Calculations on S8Sn2TiZr (P2/m) with PBE+D3(BJ) yield a density of states within about 0.4 eV of the Fermi level of 0.160 states/eV per atom.
Calculations on CoNi2B3 (C2/m) with LDA yield a density of states within about 0.4 eV of the Fermi level of 0.387 states/eV per atom.